Computed values

1. CsHO7S2 in P-1, P-for-O substitution (PO) (site 7 of 7), substitution level 1/28: r2SCAN+rVV10 (remark: doubtful) calculated largest spacing between adjacent energy levels near the Fermi level 2.539 eV
2. (100) BaGa2Ni2 surface in I4/mmm, 6.2 Å thick film: HSEsol calculated band gap 0.00 eV
3. CdMgP4Si2 in I-4, Zn-for-Cd substitution (ZnCd), substitution level 1/4: DFT (r2SCAN) a 5.654 Å, length of lattice vector c 10.37 Å, average of the 4 shortest interatomic distances from the doping site 2.446 Å, lattice volume change on a per-atom basis -1.307 %
4. PtTe6V2, neutral Pt-on-vanadium antisite defect (Pt(V)) in a sheet, supercell size: 27 atoms: hybrid DFT (HSE06) (remark: doubtful) net μ_spin per cell 7.035 μ_B
5. indium disilicate in Fd-3m: DFT-LDA calculated band gap 1.90 eV
6. Cs6P2SSe5 in Cm: DFT (r2SCAN) formation energy from the elements -1.07 eV per atom
7. CuPt2Ti in P4/mmm: r2SCAN+rVV10 mean density of states in a window of roughly ±0.4 eV centred on EF 0.398 states/eV per atom
8. AlB2-type ScB2 in P6/mmm, O substituting for B, 1 in 16: vdW-DF3-opt2 mean density of states in a window of roughly ±0.4 eV centred on EF 0.268 states/eV per atom
9. Au3Cu in C2/m, Hg-for-Au substitution (HgAu) (site 2 of 3), substitution level 1/24: hybrid DFT (HSE06) (remark: doubtful: it includes the strain energy of another functional's geometry) substitutional energy 0.18 eV
10. GeInNa in F-43m, neutral interstitial Ge (Ge(i)), supercell size: 24 atoms: MS-PBEl mean density of states in a window of roughly ±0.4 eV centred on EF 0.213 states/eV per atom
11. Al7GaLa2 in P4mm, Y-for-La substitution (YLa) (next to 12 Al and 4 Ga), substitution level 1/8: DFT (PBEsol) a 4.250 Å, length of lattice vector c 11.26 Å, average of the 16 shortest interatomic distances from the doping site 3.364 Å, lattice volume change on a per-atom basis -0.747 %
12. (100) AgAuGe2La surface in I-4m2, 8.7 Å thick film: HISS mean density of states in a window of roughly ±0.2 eV centred on EF 0.396 states/eV per atom
13. (11-20) CdPb2SnTe4 surface in R3m, 6.7 Å thick film: DFT (r2SCAN) conduction band minimum below the vacuum level 4.29 eV
14. As2Ga3InN2 in R3m, Si-for-N substitution (SiN) (next to 3 Ga and 1 In), substitution level 1/8: hybrid DFT (HSE06) (remark: doubtful: it includes the strain energy of another functional's geometry) substitutional energy 0.02 eV
15. Sb2STe2 in R-3m: r2SCAN+rVV10 (remark: doubtful: the gap is so narrow that the bands may be inverted) me* 0.08 m0
16. Co2GeSn in P2_1/c: DFT (r2SCAN) (remark: without LO-TO splitting) highest optical phonon frequency at Γ 310 cm^-1
17. MgCuP in P63mc: DFT (r2SCAN) formation energy from the elements -0.46 eV per atom
18. Co4FeTa in F-43m, neutral missing Ta atom (VTa), supercell size: 24 atoms: PBEsol+DMFT largest local d moment surviving at long times in the paramagnet 2.532 μ_B, largest instantaneous d-shell magnetic moment 2.756 μ_B
19. (100) Au2PdZn6 surface in C2/m, 8.3 Å thick film: BLYP (remark: doubtful) mean density of states in a window of roughly ±0.2 eV centred on EF 0.372 states/eV per atom
20. (110) NbTaTi3 surface in C2/m, 9.6 Å thick film: SevenNet-l3i5 (machine-learned potential) surface energy γ 1.61 J/m^2
21. Co4Ga8Y in I4/mmm, neutral missing Ga atom (VGa) (14-fold site), 26-atom supercell, elemental reference states: DFT (r2SCAN) defect formation energy 0.97 eV
22. GePbRb2Se4Sn in Cm: DFT (PBEsol) formation energy from the elements -0.68 eV per atom
23. Ga2PSb in C2/m, (010) surface, 7.3 Å film: PET-OMat-S (machine-learned potential) (remark: doubtful) surface energy γ 0.43 J/m^2
24. BiGaO3 in Pcca, Hf-for-Bi substitution (HfBi), substitution level 1/8: DFT (r2SCAN) a 5.470 Å, lattice parameter b 5.033 Å, length of lattice vector c 9.983 Å, average of the 4 shortest interatomic distances from the doping site 2.091 Å, lattice volume change on a per-atom basis -1.261 %